DFT results

We ran DFT-PBE on cubic Na3SbSe4 [I-43m] (+2.4% biaxial strain in the (001) plane, other dimensions held) and found that its lowest optical phonon at the zone centre (negative if imaginary) is 34.84 cm⁻¹.

We ran PBE+D3(BJ) on Ta2Pt3SSe9 [P3m1] and found that its volume is 20.7 Å³ per atom.

We ran DFT-PBEsol on CaPbZr2O6 [Pmm2, No. 25] and found that its formation energy is -2.93 eV per atom.

When SiGe [Cm] (+3% uniaxial strain along [100], other dimensions held) is calculated with DFT-PBEsol (remark: doubtful), the energy relative to the unstrained cell is 10.68 meV/atom.